{"formula": "mullite-type BiMn2O5", "xc": "r2SCAN, with faces that a learned potential relaxed and DFT didn't", "nanoparticle formation energy ΔEf at a size of 5 nm, using slab models relaxed only with a machine-learned interatomic potential [eV atom⁻¹]": -1.771}